First-principles data

At the HSE06 hybrid DFT level, Ta substituting for Cr in rock-salt CrN (space group Fm-3m) (1 in 16) (remark: not the ground state; doubtful) shows a net spin moment of the cell of 43.48 μB. According to PBEsol+SOC, a bismuth-for-selenium substitution (Bi<sub>Se</sub>) (site 2 of 4) in SiSe<sub>2</sub> (space group P2<sub>1</sub>/c) (1 in 16) (remark: doubtful: the moment doesn't fit the electron count, so bands are partly filled on this k-mesh) has a net spin moment of the cell of 0.874 μB, a largest spin moment on one atom of 0.296 μB and a largest orbital moment on one atom, in size of 0.016 μB. According to r2SCAN meta-GGA, a platinum-for-ruthenium substitution (Pt<sub>Ru</sub>) in FeSi-type RuSi (1 in 16) (remark: doubtful: the moment doesn't fit the electron count, so bands are partly filled on this k-mesh) has a net spin moment of the cell of 0.976 μB and a largest spin moment on one atom of 0.126 μB. At the optB86b-vdW level, a neutral tungsten-on-yttrium antisite defect (W<sub>Y</sub>) in LiYW<sub>2</sub>O<sub>8</sub> (space group P2/c) (48-atom cell) shows a net spin moment of the cell of 2.999 μB and a largest spin moment on one atom of 1.992 μB. At the mTASK level, Pb-site Er in galena (PbS) (space group Fm-3m) (1 out of 16) shows a net spin moment of the cell of 2 μB and a largest spin moment on one atom of 2.521 μB. At the LDA (VWN) level, a phosphorus-for-tellurium substitution (P<sub>Te</sub>) in La<sub>2</sub>TeH<sub>4</sub> (space group R-3m) (25% P) shows a net spin moment of the cell of 0.998 μB and a largest spin moment on one atom of 0.435 μB. According to vdW-DF-cx, an aluminum-for-manganese substitution (Al<sub>Mn</sub>) in MnGa<sub>2</sub>Se<sub>4</sub> (space group I-4) (1 in 5) has a net spin moment of the cell of 19.07 μB and a largest spin moment on one atom of 4.260 μB. According to DFT (PBEsol), a neutral Na vacancy (site 3 of 4) in Na4TiO4 (space group P-1) (36-atom cell) has a net spin moment of the cell of 1 μB and a largest spin moment on one atom of 0.143 μB. According to r2SCAN meta-GGA, an antimony-for-molybdenum substitution (Sb<sub>Mo</sub>) in wolframite-type MgMoO<sub>4</sub> (space group P2/c) (1 in 4) has a net spin moment of the cell of 1 μB and a largest spin moment on one atom of 0.293 μB. According to DFT-LDA, V substituting for Mo in 2H-MoSe2 (space group P63/mmc) (12.5% V) (remark: doubtful) has a net spin moment of the cell of 0.009 μB and a largest spin moment on one atom of 0.002 μB. According to r2SCAN meta-GGA, a neutral gadolinium monovacancy (V<sub>Gd</sub>) (8-fold site) in Gd<sub>3</sub>BiO<sub>7</sub> (space group Cmcm) (44-atom cell) has a net spin moment of the cell of 74 μB and a largest spin moment on one atom of 6.753 μB. According to DFT (PBEsol), a neutral zinc monovacancy (V<sub>Zn</sub>) (site 2 of 6) in MgZn<sub>6</sub>Se<sub>5</sub>Te<sub>2</sub> (space group R3m) (42-atom cell) (remark: doubtful) has a net spin moment of the cell of 0.220 μB and a largest spin moment on one atom of 0.032 μB.